Computed values

r2SCAN+rVV10 predicts that an Y_Hf–V_O pair at the 180° domain wall lying in the (010) plane of the polar o-phase (Pca2₁) of HfO2 (Pbca-like DW, reversed tetragonal mode, in-register polar layers, q = +1, pair at nonpolar parent positions (0, 0, 0) and (0.25, -0.25, -0.25), O site (CN = 3), ADW = 53 Å² per pair) has a shortest yttrium bond at the most stable domain-wall position of 2.17 Å, a QTAIM (Bader) net charge of Y at its lowest-energy position at the domain wall of 2.24 e, a d_min(Y) in the preferred domain of 2.17 Å and a net Bader charge of Y in the lower-energy domain of 2.24 e.
r2SCAN+rVV10 gives an Y_Hf–V_O pair at the 180° domain wall lying in the (010) plane of the polar o-phase (Pca2₁) of Hf0.5Zr0.5O2 (tetragonal distortion pattern retained, polar layers in registry, alternating cation planes along [001], q = +1, defect pair at fractional coordinates (0, 0, 0) and (-0.25, -0.25, 0.25) of the nonpolar parent, 3-coordinate O site, 53 Å² of wall per pair) a shortest yttrium bond at the most stable domain-wall position of 2.18 Å, a QTAIM (Bader) net charge of Y at its lowest-energy position at the domain wall of 2.24 e, a d_min(Y) in the preferred domain of 2.17 Å and a net Bader charge of Y in the lower-energy domain of 2.22 e.
r2SCAN+rVV10 gives Y dopant on the Al sublattice at the (21-30)-plane 180° domain wall in wurtzite AlN (IDB*-type domain wall, kink period 2½ cells, stepping by propagation of existing kinks, biaxially strained +2% normal to the polar direction, charge 0, one defect for every 82 Å² of wall) a shortest yttrium bond at the most stable domain-wall position of 2.18 Å, a QTAIM (Bader) net charge of Y at its lowest-energy position at the domain wall of 1.99 e, a d_min(Y) in the preferred domain of 2.18 Å and a net Bader charge of Y in the lower-energy domain of 1.99 e.
r2SCAN+rVV10 predicts that Y dopant on the Ga sublattice at the (21-30)-plane 180° domain wall in wurtzite GaN (IDB* wall with one kink per 2.5 unit cells, moving by kink propagation, q = 0, wall area per defect 87 Å²) has a shortest yttrium bond at the most stable domain-wall position of 2.17 Å, a QTAIM (Bader) net charge of Y at its lowest-energy position at the domain wall of 2.00 e, a d_min(Y) in the preferred domain of 2.18 Å and a net Bader charge of Y in the lower-energy domain of 2.00 e.